| crystal | space group | case | theory | remark | result |
|---|---|---|---|---|---|
| the gas-phase ion-pair formation e⁻ + VCpF → VF⁺ + Cp⁻ + e⁻ | - | - | r2SCAN-D4//ωB97X-D3(BJ) | not checked against measurements | 0 K thermochemical limit for the reaction 10.40 eV |
| α-cristobalite SiO2(101) with 4.9 single silanols per nm² | - | band of the O-H stretch of hydrogen-bonded OH bonded to Si (the higher in wavenumber of 2 such; one mode per cell) at the reacting site after the step O-H* + SiMe3(OMe) → O-SiMe2(OMe)* + CH4, 1.6 nm² cell | GGA-PBEsol | such values missed their lab check in r2SCAN+rVV10; the product may have lower forms | harmonic vibrational frequency 3406 cm⁻¹ |
| Ga3AlP4 | P-43m | boron atom occupying a gallium lattice site (BGa), an ordered alloy | r2SCAN with HSE06 band edges | - | only stable charge state 0.00 e |
| wurtzite GaN | P63mc | Mn on Ga's site next to Sn on Ga's site, charge +1, spin 2, about C1 symmetry, nucleus: Ga with 4 N at 1.94 to 1.95 Å, 3.11 Å from the atom with the most spin | HSE06 | the isotropic part lacks core polarization | ⁶⁹Ga isotropic hyperfine coupling 14.4 MHz; b(⁶⁹Ga) (axial hf term, A∥ = a + 2b) 0.95 MHz |
| amorphous indium gallium zinc oxide with an atomic ratio of In:Ga:Zn = 2:3:1 | - | O atom (neighbours Ga at 1.76 Å (which has 3 O), In at 2.06 Å (6 O), Zn at 2.17 Å (5 O); 3.11 Å from the defect) at an O vacancy (charge +2; the missing O was bonded to 2 In and 2 Ga; nearest metals Ga at 2.4 Å, In at 2.5 Å, Ga at 2.6 Å, In at 2.9 Å and In at 3.6 Å) | LAK with a full core hole on r2SCAN geometries | such values missed their lab check; a learned potential made the glass | O K-edge NEXAFS onset shift referenced to the same atom without the defect -1.65 eV; shift of the intensity-weighted mean energy of the O K-edge absorption vs. the same atom with the defect absent -0.18 eV |
| Ga-doped ZnSe (F-43m, 3.4×10²⁰ cm⁻³, 1.56% of Zn sites substituted) | - | periodic array of neutral dopants, at the undoped r2SCAN lattice, site symmetry -43m | r²SCAN | not checked against measurements | average Ga nearest-neighbor distance 2.498 Å; off-site displacement of the gallium atom 0.00 Å; average first-nearest-neighbor (1NN) distance at the host site prior to substitution 2.454 Å |
| Al(C2H5)2Cp adsorbed on Al-terminated D023-ZrAl3(110) | - | - | rev-vdW-DF2 | this method missed its lab check; some starts fell apart, so it may be short-lived | formation energy (against Al(C2H5)2Cp(g)) -1.45 eV; formation energy E_f with respect to solid aluminum and gaseous CH4 and H2 7.18 eV |
| amorphous Ga2O3 | - | Ga atom (bonded to 4 O; 2.48 Å from the defect) at interstitial H (charge -1; as a hydroxyl; nearest metals Ga at 2.4 Å, Ga at 2.5 Å, Ga at 2.6 Å, Ga at 2.6 Å and Ga at 2.9 Å) | LAK on r2SCAN geometries | such values missed their lab check; a learned potential made the glass; metals trap two of the electrons; includes a lasting rearrangement of the glass | ⁷¹Ga C_Q 12.1 MHz |